At the r²SCAN level, rhombohedral Pr$_{3}$Hg$_{8}$ (No. 166) shows a ρ of 12.14 g/cm3, a signed distance to the hull of all other phases (positive above) of 17 meV/atom and a DOS at E$_{F}$ of 0.44 per eV per atom. At the r²SCAN level, Ta4FeGa (P3m1) shows a ρ of 14.39 g/cm3, a signed distance to the hull of all other phases (positive above) of 150 meV/atom, a cohesive energy of 6.59 eV atom⁻¹ and a DOS at E$_{F}$ of 0.67 per eV per atom. At the r2SCAN+D4 level, rhombohedral bismuth antimonide (BiSb) (No. 160) shows a ρ of 8.21 g/cm3 and a signed distance to the hull of all other phases (positive above) of -9 meV/atom. Experiment gives BiSb (R-3m) a density of 8.392 g/cm³ (284.15 K, specific gravity of Bi-Sb alloy). According to HSE, CsTlHg2Se4 (I-42m) (no spin) has a ρ of 6.56 g/cm3. According to r2SCAN+rVV10, Li3YIn4 (R32) has a ρ of 5.36 g/cm3, a signed distance to the hull of all other phases (positive above) of 44 meV/atom, a cohesive energy of 2.89 eV atom⁻¹ and a DOS at E$_{F}$ of 0.36 per eV per atom. At the GGA-PBEsol level, tetragonal PrSbTe (No. 129) shows a ρ of 7.38 g/cm3, a signed distance to the hull of all other phases (positive above) of -109 meV/atom and a DOS at E$_{F}$ of 0.23 per eV per atom. According to r²SCAN, tetragonal YLF has a ρ of 4.00 g/cm3, a signed distance to the hull of all other phases (positive above) of -10 meV/atom and a cohesive energy of 5.59 eV atom⁻¹. Measurements on it find a density of 3.95 g/cm³ (scheelite, single crystal). According to r2SCAN+rVV10, rhombohedral Ta$_{3}$Pd$_{2}$ (No. 166) has a ρ of 15.13 g/cm3, a signed distance to the hull of all other phases (positive above) of 261 meV/atom, a cohesive energy of 6.83 eV atom⁻¹ and a DOS at E$_{F}$ of 0.91 per eV per atom. According to r²SCAN, rhombohedral Na$_{2}$Pt$_{3}$Ge (No. 166) has a ρ of 11.29 g/cm3, a signed distance to the hull of all other phases (positive above) of -55 meV/atom, a cohesive energy of 4.39 eV atom⁻¹ and a DOS at E$_{F}$ of 0.28 per eV per atom. At the r²SCAN level, spinel MgIn2O4 (Fd-3m) shows a ρ of 5.91 g/cm3, a signed distance to the hull of all other phases (positive above) of 41 meV/atom and a cohesive energy of 4.67 eV atom⁻¹. At the GGA-PBEsol level, orthorhombic In$_{2}$AlN$_{3}$ (No. 36) shows a ρ of 6.10 g/cm3 and a signed distance to the hull of all other phases (positive above) of 14 meV/atom. At the r²SCAN level, monoclinic ordered ZnGeAs$_{1.5}$P$_{0.5}$ (No. 5) shows a ρ of 5.06 g/cm3, a signed distance to the hull of all other phases (positive above) of 3 meV/atom and a cohesive energy of 3.08 eV atom⁻¹. According to r²SCAN, rhombohedral lead metagermanate (PbGeO$_{3}$) (No. 148) has a ρ of 6.35 g/cm3, a signed distance to the hull of all other phases (positive above) of -20 meV/atom and a cohesive energy of 4.69 eV atom⁻¹. Experimentally, PbGeO3 (phase not stated) has a density of 6.54 g/cm³ (single crystal). According to r²SCAN, cubic Lu$_{3}$MgC (No. 221) has a ρ of 8.28 g/cm3, a signed distance to the hull of all other phases (positive above) of -8 meV/atom, a cohesive energy of 4.78 eV atom⁻¹ and a DOS at E$_{F}$ of 0.49 per eV per atom. At the r²SCAN level, Ca5Si2Sb (I4/mcm) shows a ρ of 2.82 g/cm3, a signed distance to the hull of all other phases (positive above) of -31 meV/atom, a cohesive energy of 3.59 eV atom⁻¹ and a DOS at E$_{F}$ of 0.07 per eV per atom. According to r2SCAN+rVV10, monoclinic Ag$_{2}$SiS$_{3}$ (No. 14) has a ρ of 4.49 g/cm3, a signed distance to the hull of all other phases (positive above) of 7 meV/atom and a cohesive energy of 3.85 eV atom⁻¹. In the lab, it shows a density of 4.3988 g/cm³ (monoclinic, calculated from X-ray cell). According to r²SCAN, monoclinic Y$_{3}$IrGa$_{3}$ (No. 12) has a ρ of 7.23 g/cm3, a signed distance to the hull of all other phases (positive above) of 12 meV/atom, a cohesive energy of 4.83 eV atom⁻¹ and a DOS at E$_{F}$ of 0.39 per eV per atom. At the r²SCAN level, monoclinic indium germanate (In$_{2}$Ge$_{2}$O$_{7}$) (No. 14) shows a ρ of 5.73 g/cm3, a signed distance to the hull of all other phases (positive above) of 11 meV/atom and a cohesive energy of 4.78 eV atom⁻¹. At the r²SCAN level, orthorhombic Sc$_{2}$AlSi (No. 38) shows a ρ of 3.07 g/cm3, a signed distance to the hull of all other phases (positive above) of 55 meV/atom, a cohesive energy of 4.74 eV atom⁻¹ and a DOS at E$_{F}$ of 0.58 per eV per atom. According to r2SCAN+U, tetragonal CuCrTeO$_{6}$ (No. 102) has a ρ of 6.06 g/cm3, a signed distance to the hull of all other phases (positive above) of 5 meV/atom and a DOS at E$_{F}$ of 0.22 per eV per atom. According to r2SCAN+rVV10, Zr3O3N2 (Cmcm) has a ρ of 5.09 g/cm3, a signed distance to the hull of all other phases (positive above) of 30 meV/atom and a cohesive energy of 7.45 eV atom⁻¹. According to r²SCAN, Mo2Co21B6 (Fm-3m) has a ρ of 8.81 g/cm3, a signed distance to the hull of all other phases (positive above) of 31 meV/atom, a cohesive energy of 5.22 eV atom⁻¹ and a DOS at E$_{F}$ of 0.76 per eV per atom. At the r²SCAN level, monoclinic Ba$_{3}$Pd$_{4}$As$_{4}$ (No. 12) shows a ρ of 7.26 g/cm3, a signed distance to the hull of all other phases (positive above) of 13 meV/atom, a cohesive energy of 4.05 eV atom⁻¹ and a DOS at E$_{F}$ of 0.48 per eV per atom. According to r²SCAN, cubic ordered Hg$_{0.75}$Cd$_{0.25}$Te (No. 215) has a ρ of 7.17 g/cm3, a signed distance to the hull of all other phases (positive above) of 3 meV/atom and a cohesive energy of 1.73 eV atom⁻¹. At the r²SCAN level, Heusler Rh2MnSn (Fm-3m) shows a ρ of 10.31 g/cm3, a cohesive energy of 4.94 eV atom⁻¹ and a DOS at E$_{F}$ of 0.29 per eV per atom. At the r²SCAN level, Pa3Ru7P4 (C2/m) shows a ρ of 11.46 g/cm3, a signed distance to the hull of all other phases (positive above) of 19 meV/atom, a cohesive energy of 6.41 eV atom⁻¹ and a DOS at E$_{F}$ of 0.58 per eV per atom. According to r²SCAN, cubic V$_{7}$Pt (No. 229) has a ρ of 8.59 g/cm3, a signed distance to the hull of all other phases (positive above) of 38 meV/atom, a cohesive energy of 5.04 eV atom⁻¹ and a DOS at E$_{F}$ of 0.78 per eV per atom. According to r²SCAN, ThO (Fm-3m) has a ρ of 12.55 g/cm3, a signed distance to the hull of all other phases (positive above) of 336 meV/atom, a cohesive energy of 7.20 eV atom⁻¹ and a DOS at E$_{F}$ of 0.39 per eV per atom. According to r2SCAN+rVV10, orthorhombic Sc$_{5}$Pd$_{4}$Si$_{6}$ (No. 71) has a ρ of 5.51 g/cm3, a signed distance to the hull of all other phases (positive above) of -54 meV/atom, a cohesive energy of 5.52 eV atom⁻¹ and a DOS at E$_{F}$ of 0.30 per eV per atom. At the r²SCAN level, Na2SO4 (Fd-3m) shows a ρ of 3.01 g/cm3, a signed distance to the hull of all other phases (positive above) of 100 meV/atom and a cohesive energy of 4.22 eV atom⁻¹. When Na2SO4 (Fddd) is measured, the density is 2.664 g/cm³ (given as specific gravity) and the cohesive energy is 687.7 kcal/mol (standard atomization enthalpy). At the GGA-PBEsol level, orthorhombic Tm$_{6}$Ni$_{2}$Sn (No. 71) shows a ρ of 9.94 g/cm3 and a DOS at E$_{F}$ of 0.83 per eV per atom. According to r²SCAN, orthorhombic Sr$_{4}$Pd$_{5}$ZnP$_{6}$ (No. 71) has a ρ of 6.13 g/cm3, a signed distance to the hull of all other phases (positive above) of 45 meV/atom, a cohesive energy of 4.04 eV atom⁻¹ and a DOS at E$_{F}$ of 0.27 per eV per atom.